First-principles data

## rock-salt MgSe (space group Fm-3m), carriers: holes
PBEsol, with HSE06's band energies results
μh (best axis, full matrix elements): 28 cm²/Vs
weighted hole mobility μ(m*_DOS/me)^(3/2): 50 cm²/Vs
magnitude of the Seebeck coefficient at a hole concentration of 10¹⁸ cm⁻³ in that model: 490 uV/K
acoustic-phonon contribution to the hole resistivity, to the nearest 5%: 10 %
HSE06 valence-band density-of-states mass: 1.48 m_e